Computed values

formula	space group	functional	result
AuCu3Ge4La2	P-4m2	r2SCAN	elastic constant (C11) 153 GPa; elastic constant (C12) 65.5 GPa; elastic constant (C13) 82.0 GPa; elastic constant (C33) 155 GPa; elastic constant (C44) 61.3 GPa; elastic constant (C66) 42.4 GPa
HfO4Sr2	P42/ncm	GW (G₀W₀@r2SCAN)	computed band gap 6.20 eV
MnRu3Sc4	I4/mmm	r2SCAN	mean Bader basin volume (Sc) 10.5 Å³; mean Bader basin volume (Mn) 19.2 Å³; mean Bader basin volume (Ru) 24.6 Å³
B2CaGeO6	C2/c	r2SCAN	elastic constant (C46) 21.7 GPa